First-principles data

r2SCAN run on hexagonal Ti₅Mg (P6̄m2) finished: density of states within about 0.4 eV of the Fermi level = 1.074 states/eV per atom
r2SCAN run on orthorhombic Y₂SSe₂ (Cmcm), neutral He interstitial defect (Heᵢ), 30-atom supercell finished: calculated widest gap near the Fermi level = 1.015 eV, calculated gap between filled and empty levels = 1.015 eV
r2SCAN+D3(BJ) run on monoclinic ordered InSbS₁.₅Te₁.₅ (Pm), two-dimensional (2D) nanosheet, thickness of 2 layers finished: density of states within about 0.2 eV of the Fermi level = 0.179 states/eV per atom
PBEsol run on cubic Ni₃Rh(111) (Pm3̄m), 8.2-Å-thick slab finished: net moment = 0.7 μB per atom